Calculated properties

According to r2SCAN+rVV10, the ligand transfer F* + Si(CH3)3(NMe2) → NMe2* + SiF(CH3)3, which hands NMe2 to a top Zr atom (originally bonded to 6 F) on β-ZrF4(100) surface (lateral cell area of 1.54 nm²) has a length of the newly formed N-Zr bond in the product of 1.99 Å.